Calculations on TmFe2In (space group Fm-3m) with GGA-PBE yield a magnetic moment per atom of 1.41 Bohr magnetons per atom. With GGA-PBEsol, we obtain for monoclinic Co$_{4}$NiRuCu$_{2}$ (space group P2/m, monoclinic) a magnetic moment per atom of 0.91 Bohr magnetons per atom. Calculations on orthorhombic Mn$_{4}$Se$_{3}$Te (space group Pmm2, orthorhombic) (-3.6% uniaxial strain along [100], other dimensions held) with r2SCANh yield a magnetic moment per atom of 0.00 Bohr magnetons per atom. Calculations on tetragonal LiFeAs (space group P4/nmm, tetragonal) (spins ferromagnetic) with r²SCAN yield a magnetic moment per atom of 0.72 Bohr magnetons per atom. Calculations on tetragonal CdFeTe$_{2}$ (space group P$\bar{4}$m2, tetragonal) with GGA-PBE yield a magnetic moment per atom of 0.00 Bohr magnetons per atom. Calculations on CuCrO2 (space group C2/m) (-0.5% biaxial strain in the (001) plane) with PW91 yield a magnetic moment per atom of 0.00 Bohr magnetons per atom. Calculations on rhombohedral Fe$_{4}$GeSi$_{3}$ (space group R3, rhombohedral) (+3% biaxial strain in the (0001) plane) with AM05 yield a magnetic moment per atom of 0.43 Bohr magnetons per atom. With r²SCAN, we obtain for tetragonal Fe$_{2}$PtPd (space group P4/mmm, tetragonal) (spins ferromagnetic) a magnetic moment per atom of 1.78 Bohr magnetons per atom. Calculations on MnAlF5 (space group Immm) with LDA yield a magnetic moment per atom of 0.71 Bohr magnetons per atom. Calculations on Mg2Mn3O8 (space group Pmn21) with PBE+U yield a magnetic moment per atom of 0.69 Bohr magnetons per atom. With vdW-DF-C09, we obtain for trigonal CuZn$_{5}$O$_{6}$ (space group P3m1, trigonal) a magnetic moment per atom of 0.00 Bohr magnetons per atom. With LDA, we obtain for Cu2FeSe4Ti (space group I-42m, tetragonal) a magnetic moment per atom of 0.00 Bohr magnetons per atom. With GGA-PBE, we obtain for FeCo7 (space group P4/mmm) (+2.25% shear strain between [110] and [001]) a magnetic moment per atom of 1.75 Bohr magnetons per atom. Calculations on cubic Mo$_{4}$FeSe$_{8}$ (space group F$\bar{4}$3m, cubic) with LDA yield a magnetic moment per atom of 0.25 Bohr magnetons per atom. Calculations on monoclinic MnBi$_{2}$Se$_{4}$ (space group C2/m, monoclinic) (-1.5% biaxial strain in the (001) plane) with LDA+U yield a magnetic moment per atom of 0.71 Bohr magnetons per atom. Calculations on tetragonal MgNi$_{2}$F$_{8}$ (space group I422, tetragonal) with r²SCAN yield a magnetic moment per atom of 0.18 Bohr magnetons per atom.